r2SCAN meta-GGA run on EuV₂PoO₈ [I4̄m2, #119] (remark: One compound that might be among its lowest competing phases, V2Po4O9 (structure by analogy, space group Pnma, with 120 atoms in its primitive cell), went uncalculated, so the energy above the hull may be too low) finished: convex hull distance ΔE_hull = 11 meV atom⁻¹